{"formula": "pre-reaction complex of the gas-phase protolysis Pt(OH)Cl(CO)2 + H2O → Pt(OH)2(CO)2 + HCl", "case": "in the singlet electronic state", "xc": "PW6B95-D3(BJ)//ωB97X-D3(BJ)", "remark": "not checked against measurements", "ΔH_298 with respect to the isolated reactants [kJ/mol]": -28.9}
{"formula": "gas-phase MoO2(C2H5)Cl···Zn(C2H5)2 adduct formed prior to ligand exchange to MoO2(C2H5)2 and Zn(C2H5)Cl", "case": "in the singlet electronic state", "xc": "r2SCAN-D4//ωB97X-D3(BJ)", "remark": "not checked against measurements", "ΔH_298 with respect to the isolated reactants [kJ/mol]": -24.2}
{"formula": "reactant complex (RC) for HfI4 + CH3CH(CH3)OH → Hf(CH3CH(CH3)O)I3 + HI (protolysis, gas phase)", "case": "in the singlet electronic state", "xc": "r2SCAN-D4//ωB97X-D3(BJ)", "remark": "not checked against measurements", "ΔH_298 with respect to the isolated reactants [kJ/mol]": -77.2}
{"formula": "the reactant complex of the gas-phase abstraction W(CH3)6 + O → W(CH2)(CH3)5 + OH", "case": "triplet", "xc": "PW6B95-D3(BJ)//ωB97X-D3(BJ)", "remark": "not checked against measurements", "ΔH_298 with respect to the isolated reactants [kJ/mol]": -6.0}
{"formula": "product complex of the gas-phase ligand exchange Pt(CH3)2(cod) + Al(N(CH3)2)3 → Pt(N(CH3)2)(CH3)(cod) + Al(N(CH3)2)2(CH3)", "case": "singlet; cod: 1,5-cyclooctadiene", "xc": "ωB97M-V//ωB97X-D3(BJ)", "remark": "not checked against measurements", "ΔH_298 with respect to the isolated reactants [kJ/mol]": -51.5}
{"formula": "the reactant complex of the gas-phase protolysis WO(NH2)F3 + NH3 → WO(NH2)2F2 + HF", "case": "singlet", "xc": "PBE0-D3(BJ)//ωB97X-D3(BJ)", "remark": "not checked against measurements", "ΔH_298 with respect to the isolated reactants [kJ/mol]": -94.1}
{"formula": "the product complex of the gas-phase ligand exchange NbHF4 + AlH3 → NbH2F3 + AlH2F", "case": "singlet", "xc": "r2SCAN-D4//ωB97X-D3(BJ)", "remark": "not checked against measurements", "ΔH_298 with respect to the isolated reactants [kJ/mol]": -159.8}
{"formula": "pre-reaction complex of the gas-phase protolysis HfI4 + CH3CH2OH → Hf(CH3CH2O)I3 + HI", "case": "in the singlet electronic state", "xc": "PBE0-D3(BJ)//ωB97X-D3(BJ)", "remark": "not checked against measurements", "ΔH_298 with respect to the isolated reactants [kJ/mol]": -76.2}
{"formula": "reactant complex of the gas-phase oxidative addition Cu(hfac) + SiH2Cl2 → CuH(SiHCl2)(hfac)", "case": "singlet; hfac: hexafluoroacetylacetonate", "xc": "r2SCAN-D4//ωB97X-D3(BJ)", "remark": "not checked against measurements", "ΔH_298 with respect to the isolated reactants [kJ/mol]": -84.5}
{"formula": "the reactant complex of the gas-phase protolysis In(CH3)2F + HF → In(CH3)F2 + CH4", "case": "singlet", "xc": "r2SCAN-D4//ωB97X-D3(BJ)", "remark": "not checked against measurements", "ΔH_298 with respect to the isolated reactants [kJ/mol]": -79.3}
{"formula": "product complex of the gas-phase ligand exchange Ru(CH2CHCH2)2(cod) + BH3 → RuH(CH2CHCH2)(cod) + BH2CH2CHCH2", "case": "singlet; cod: 1,5-cyclooctadiene", "xc": "ωB97M-V//ωB97X-D3(BJ)", "remark": "not checked against measurements", "ΔH_298 with respect to the isolated reactants [kJ/mol]": -100.1}
{"formula": "product complex (PC) for the abstraction ZrF4(g) + SiCl3(g) → ZrF3(g) + SiCl3F(g)", "case": "2S+1 = 2", "xc": "r2SCAN-D4//ωB97X-D3(BJ)", "remark": "not checked against measurements", "ΔH_298 with respect to the isolated reactants [kJ/mol]": -18.9}
{"formula": "gas-phase MoF5···SiH(CH3)3 adduct formed prior to ligand exchange to MoHF4 and SiF(CH3)3", "case": "2S+1 = 2", "xc": "PW6B95-D3(BJ)//ωB97X-D3(BJ)", "remark": "not checked against measurements", "ΔH_298 with respect to the isolated reactants [kJ/mol]": -54.4}
{"formula": "reactant complex of the gas-phase ligand exchange YCp3 + AlCl3 → YCp2Cl + AlCpCl2", "case": "in the singlet electronic state", "xc": "PW6B95-D3(BJ)//ωB97X-D3(BJ)", "remark": "not checked against measurements", "ΔH_298 with respect to the isolated reactants [kJ/mol]": -90.9}
{"formula": "reactant complex of the gas-phase addition WO2Cl2 + SiCl(CH3)3 → WO(Si(CH3)3(O))Cl3", "case": "in the singlet electronic state", "xc": "ωB97M-V//ωB97X-D3(BJ)", "remark": "not checked against measurements", "ΔH_298 with respect to the isolated reactants [kJ/mol]": -21.1}